MS-PBEl run on pyrite-type palladium pernitride (remark: doubtful: the k-points may have missed a band edge, or a crossing of bands) finished: theoretical energy of the lowest unoccupied state relative to the highest occupied state = 0.108 eV